HSE06 hybrid DFT predicts that orthorhombic Ba$_3$ScAlO$_6$ [Cmcm] has a unit-cell parameter a of 5.651 angstrom, a length of lattice vector b of 21.50 angstrom, a lattice parameter c of 5.651 angstrom, a mass per unit volume of 5.609 g/cm3 and an average nearest-neighbor distance ⟨d$_{NN}$⟩ of 2.131 angstrom.

optB88-vdW predicts that monoclinic FeTa$_2$TeS$_5$ [Cm] has an electronic density of states near the Fermi level (within about 0.2 eV) of 0.398 states/eV per atom, a spin polarisation in the vicinity of the Fermi level of -56.72 % and a highest spin magnetic moment among all atomic sites of 2.128 μB.

DFT (PBEsol) predicts that SrGd2NiO5 [Immm] (on the lattice of BaGd2NiO5) has an average nearest-neighbor distance ⟨d$_{NN}$⟩ of 2.202 angstrom and an avg. NN distance at the Sr site (10 neighbors) of 2.885 angstrom.

r2SCAN meta-GGA gives Cu2ZnSiTe3S [Pc] a hole conductivity effective mass (directional harmonic mean) of 0.367 m₀.